Calculations on gaseous AlMe2(SiMe3) (name: dimethyl(trimethylsilyl)aluminium) with binary-encounter-Bethe (BEB) theory on G0W0 levels//ωB97X-D3(BJ) (remark: not checked against measurements) yield a total ionization cross section at an incident electron energy of 10 eV of 0.345 Å², a total ionization cross section at an incident electron energy of 12 eV of 1.41 Å², a total ionization cross section at an incident electron energy of 15 eV of 4.12 Å², a total ionization cross section at an incident electron energy of 20 eV of 10.1 Å², a total ionization cross section at an incident electron energy of 30 eV of 17.8 Å² and a total ionization cross section at an incident electron energy of 50 eV of 23.2 Å².
With binary-encounter-Bethe (BEB) theory on G0W0 levels//ωB97X-D3(BJ), we obtain for gaseous WFCl2 (name: dichlorofluorotungsten) (remark: not checked against measurements) a total ionization cross section at an incident electron energy of 10 eV of 0.193 Å², a total ionization cross section at an incident electron energy of 12 eV of 0.608 Å², a total ionization cross section at an incident electron energy of 15 eV of 2.06 Å², a total ionization cross section at an incident electron energy of 20 eV of 5.13 Å², a total ionization cross section at an incident electron energy of 30 eV of 9.17 Å² and a total ionization cross section at an incident electron energy of 50 eV of 12.3 Å².
Calculations on gaseous ZrCl2I (name: dichloroiodozirconium) with binary-encounter-Bethe (BEB) theory on G0W0 levels//ωB97X-D3(BJ) (remark: not checked against measurements) yield a total ionization cross section at an incident electron energy of 10 eV of 0.221 Å², a total ionization cross section at an incident electron energy of 12 eV of 1.10 Å², a total ionization cross section at an incident electron energy of 15 eV of 3.99 Å², a total ionization cross section at an incident electron energy of 20 eV of 8.30 Å², a total ionization cross section at an incident electron energy of 30 eV of 13.3 Å² and a total ionization cross section at an incident electron energy of 50 eV of 16.6 Å².
Calculations on gaseous Ru(OMe)2 (name: dimethoxoruthenium) with binary-encounter-Bethe (BEB) theory on G0W0 levels//ωB97X-D3(BJ) (remark: not checked against measurements) yield a total ionization cross section at an incident electron energy of 10 eV of 0.318 Å², a total ionization cross section at an incident electron energy of 12 eV of 1.25 Å², a total ionization cross section at an incident electron energy of 15 eV of 2.98 Å², a total ionization cross section at an incident electron energy of 20 eV of 6.47 Å², a total ionization cross section at an incident electron energy of 30 eV of 11.3 Å² and a total ionization cross section at an incident electron energy of 50 eV of 15.3 Å².
With binary-encounter-Bethe (BEB) theory on G0W0 levels//ωB97X-D3(BJ), we obtain for gaseous Mg(OH)(acac) (name: (acetylacetonato)(hydroxo)magnesium) (remark: not checked against measurements) a total ionization cross section at an incident electron energy of 10 eV of 0.120 Å², a total ionization cross section at an incident electron energy of 12 eV of 0.875 Å², a total ionization cross section at an incident electron energy of 15 eV of 2.53 Å², a total ionization cross section at an incident electron energy of 20 eV of 6.66 Å², a total ionization cross section at an incident electron energy of 30 eV of 12.9 Å² and a total ionization cross section at an incident electron energy of 50 eV of 18.4 Å².
With binary-encounter-Bethe (BEB) theory on G0W0 levels//ωB97X-D3(BJ), we obtain for gaseous ZnMe2(NCMe) (name: (acetonitrile)dimethylzinc) (remark: not checked against measurements) a total ionization cross section at an incident electron energy of 10 eV of 0.251 Å², a total ionization cross section at an incident electron energy of 12 eV of 0.802 Å², a total ionization cross section at an incident electron energy of 15 eV of 2.43 Å², a total ionization cross section at an incident electron energy of 20 eV of 5.84 Å², a total ionization cross section at an incident electron energy of 30 eV of 11.0 Å² and a total ionization cross section at an incident electron energy of 50 eV of 15.3 Å².
With binary-encounter-Bethe (BEB) theory on Hartree-Fock orbitals with an ωB97M-V threshold, we obtain for gaseous SeMe(OSiMe3) (name: methyl(trimethylsiloxo)selenium) (remark: not checked against measurements) a total ionization cross section at an incident electron energy of 10 eV of 0.470 Å², a total ionization cross section at an incident electron energy of 12 eV of 1.08 Å², a total ionization cross section at an incident electron energy of 15 eV of 2.70 Å², a total ionization cross section at an incident electron energy of 20 eV of 7.18 Å², a total ionization cross section at an incident electron energy of 30 eV of 13.6 Å² and a total ionization cross section at an incident electron energy of 50 eV of 18.8 Å².
Calculations on gaseous AlMe3(NHMe2) (name: (dimethylamine)trimethylaluminium) with binary-encounter-Bethe (BEB) theory on G0W0 levels//ωB97X-D3(BJ) (remark: not checked against measurements) yield a total ionization cross section at an incident electron energy of 10 eV of 0.273 Å², a total ionization cross section at an incident electron energy of 12 eV of 1.11 Å², a total ionization cross section at an incident electron energy of 15 eV of 3.56 Å², a total ionization cross section at an incident electron energy of 20 eV of 8.68 Å², a total ionization cross section at an incident electron energy of 30 eV of 15.9 Å² and a total ionization cross section at an incident electron energy of 50 eV of 21.4 Å².
Calculations on gaseous SnH2Br (name: bromodihydridotin) with binary-encounter-Bethe (BEB) theory on G0W0 levels//ωB97X-D3(BJ) (remark: not checked against measurements) yield a total ionization cross section at an incident electron energy of 10 eV of 0.179 Å², a total ionization cross section at an incident electron energy of 12 eV of 0.850 Å², a total ionization cross section at an incident electron energy of 15 eV of 2.71 Å², a total ionization cross section at an incident electron energy of 20 eV of 5.31 Å², a total ionization cross section at an incident electron energy of 30 eV of 8.24 Å² and a total ionization cross section at an incident electron energy of 50 eV of 9.77 Å².
Calculations on gaseous Se(NMe2)2 (name: bis(dimethylamido)selenium) with binary-encounter-Bethe (BEB) theory on Hartree-Fock orbitals with an ωB97M-V threshold (remark: not checked against measurements) yield a total ionization cross section at an incident electron energy of 10 eV of 0.589 Å².
With binary-encounter-Bethe (BEB) theory on G0W0 levels//ωB97X-D3(BJ), we obtain for gaseous PbMe2 (name: dimethyllead) (remark: not checked against measurements; too low, as an outer core shell is left out) a total ionization cross section at an incident electron energy of 10 eV of 0.694 Å², a total ionization cross section at an incident electron energy of 12 eV of 1.62 Å², a total ionization cross section at an incident electron energy of 15 eV of 3.13 Å², a total ionization cross section at an incident electron energy of 20 eV of 6.00 Å², a total ionization cross section at an incident electron energy of 30 eV of 9.51 Å² and a total ionization cross section at an incident electron energy of 50 eV of 11.7 Å².